First-principles data

PBEsol run on wurtzite Al₀.₆₇Sc₀.₃₃N alloyed with B at 12.5% of the cation sites, relaxed lattice parameters and positions (zero stress), one Al₂₆Sc₁₆B₆N₄₈ SQS, no configurational averaging finished: basal-plane static dielectric constant at fixed strain = 11.26, static dielectric constant along c at fixed strain = 18.17
rev-vdW-DF2 run on splitting of adsorbed C₂H₅ into adsorbed C₂H₄ and one hydrogen adatom on the nitrogen-terminated (10-11) plane of epsilon-phase TaN (remark: this method missed its lab check) finished: ETS − EIS, with the adsorbed reactant as initial state = 0.39 eV